Simulation summary

[PBEsol] Mn1 Ni6 Pd1 (P-6m2, no. 187): volume = 11.3 Å³/atom
[PBEsol] Cd1 Hg1 Se4 Tl4 (P2/m, no. 10): volume = 28.8 Å³/atom